Calculated properties

Within DFT (LDA), orthorhombic Mo2VReS8 (Pmm2) ((010)-plane biaxial strain: +2%) is found to have an atomic volume of 16.8 A^3/atom.
Within PET-OMat-S (machine-learned potential), orthorhombic NbWGeSi3 (Amm2) ((100)-plane biaxial strain: +3.6%) is found to have an atomic volume of 15.5 A^3/atom.